With r2SCAN, we obtain for Al7P6Sb (Cm) (remark: doubtful) a CBM effective mass of 0.33 m0.
Calculations on CH3Cl (P21/c) with HSE06+D3(BJ) yield a CBM effective mass of 2.08 m0.